Calculated properties

Crystal	Theory	Remark	Mass density [g cm⁻³]	Tensile modulus [GPa]	Average cation CN	Mean bond length ⟨d⟩ [Å]	E_form [eV per atom]
non-crystalline Al₃₁.₇Si₆.₉O₆₁.₄	r2SCAN+rVV10	a learned potential made the glass	3.046	135.633	4.509	1.784	-3.151
amorphous Hf79Ti12Zr9 oxide	r2SCAN+rVV10	a learned potential made the glass	8.632	152.156	6.372	2.092	-3.671